r2SCAN predicts that Y2NiSb (space group Pnma) has a minimum Ni–Ni interatomic distance of 2.48 Å, a NN Ni–Sb separation of 2.60 Å and a NN Y–Ni separation of 2.70 Å.
Experimentally, AuSe (β, C2/m) has a band gap of 0.7 eV (bulk). HSE06 gives AuSe (space group C2/c) a theoretical band gap in the presence of spin-orbit coupling of 0.00 eV.
r2SCAN gives RbAcPd2H6 (space group C2/c) a mean Bader charge on rubidium atoms of 0.81 e, a mean Bader charge on actinium atoms of 2.01 e, a mean Bader charge on palladium atoms of -0.21 e and a mean Bader charge on hydrogen atoms of -0.40 e.
r2SCAN gives Sr2Pt2Ga (space group C2/c) an imaginary part of the interband dielectric function at 0.5 eV of 53, an imaginary part of the interband dielectric function at 0.75 eV of 40, an imaginary part of the interband dielectric function at 1 eV of 30, an imaginary part of the interband dielectric function at 1.25 eV of 32, an imaginary part of the interband dielectric function at 1.5 eV of 23 and an imaginary part of the interband dielectric function at 2 eV of 14.